formula; space group; method; estimated energy of Eu²⁺'s 5d-4f emission [eV]
B₆Ge₂O₁₆Sr₃; P-1, no. 2; an estimate of Eu²⁺'s light (r2SCAN+U ΔSCF and a learned potential's force constants, scaled to measurement); 2.37
calcium peroxide (CaO₂); I4/mmm, no. 139; an estimate of Eu²⁺'s light (r2SCAN+U ΔSCF and a learned potential's force constants, scaled to measurement); 1.58
Sr2CaF6; Immm; an estimate of Eu²⁺'s light (r2SCAN+U ΔSCF and a learned potential's force constants, scaled to measurement); 2.83